r2SCAN meta-GGA run on Ag3Zn2Ga3 (P-1) finished: real permittivity ε′ at 633 nm = -21, imaginary permittivity ε″ at 633 nm = 22
r2SCAN meta-GGA run on Y5Cu4Ag (P4/mmm) finished: real permittivity ε′ at 633 nm = -3.3, imaginary permittivity ε″ at 633 nm = 5.8
r2SCAN meta-GGA run on La2ScZrO (#123) finished: real permittivity ε′ at 633 nm = -7.2, imaginary permittivity ε″ at 633 nm = 18
r2SCAN meta-GGA run on ScCuAl5 (#123) finished: real permittivity ε′ at 633 nm = 7.4, imaginary permittivity ε″ at 633 nm = 29
r2SCAN meta-GGA run on HfGa4Al (#11) finished: real permittivity ε′ at 633 nm = -5.6, imaginary permittivity ε″ at 633 nm = 42
r2SCAN meta-GGA run on Sc2Zn2Ge3 (#12) finished: real permittivity ε′ at 633 nm = 2.9, imaginary permittivity ε″ at 633 nm = 21
r2SCAN meta-GGA run on Y4RuAl12 (#229) finished: real permittivity ε′ at 633 nm = 1.7, imaginary permittivity ε″ at 633 nm = 23
r2SCAN meta-GGA run on Ca2ScPt4Si3 (P-4m2) finished: real permittivity ε′ at 633 nm = -2.6, imaginary permittivity ε″ at 633 nm = 9.6
r2SCAN meta-GGA run on MgNiAu6 (#123) finished: real permittivity ε′ at 633 nm = -13, imaginary permittivity ε″ at 633 nm = 12
r2SCAN meta-GGA run on BaPd4Ag8 (#139) finished: real permittivity ε′ at 633 nm = -5.5, imaginary permittivity ε″ at 633 nm = 11
r2SCAN meta-GGA run on PrRhSn (#189) finished: real permittivity ε′ at 633 nm = 11, imaginary permittivity ε″ at 633 nm = 19
r2SCAN meta-GGA run on VMoNi4 (#12) finished: real permittivity ε′ at 633 nm = 7.3, imaginary permittivity ε″ at 633 nm = 34
r2SCAN meta-GGA run on FePd2Pt2 (#139) finished: real permittivity ε′ at 633 nm = -18, imaginary permittivity ε″ at 633 nm = 24
r2SCAN meta-GGA run on Zr3AuO (#63) finished: real permittivity ε′ at 633 nm = 1.1, imaginary permittivity ε″ at 633 nm = 24
r2SCAN meta-GGA run on La2Pd4SnSb3 (#115) finished: real permittivity ε′ at 633 nm = 0.19, imaginary permittivity ε″ at 633 nm = 16
r2SCAN meta-GGA run on Sc3Sn7 (#65) finished: real permittivity ε′ at 633 nm = -9.7, imaginary permittivity ε″ at 633 nm = 29